Simulation summary

Calculations on nitrogen-site arsenic in gallium nitride (charge +1, spin 1/2, about C1 symmetry, nucleus: Ga with 4 N at 1.96 to 1.97 Å, 3.27 Å from the atom with the most spin) with DD-PBE0 on HSE06 geometries (remark: the isotropic part lacks core polarization) yield an isotropic ⁶⁹Ga hyperfine coupling a of -18.0 MHz and an axial ⁶⁹Ga hyperfine coupling b (A∥ = a + 2b) of 1.23 MHz.